Simulation summary

Formula & Symmetry & Theory & Result \\
\hline
AuHf$_3$N & No. 221 & DFT (r2SCAN) & length of lattice vector a 4.385 Å \\
SrAu$_{6}$Ga$_{2}$ & C2/m & DFT (r2SCAN) & length of lattice vector a 9.982 Å; b 6.980 Å; c 5.378 Å \\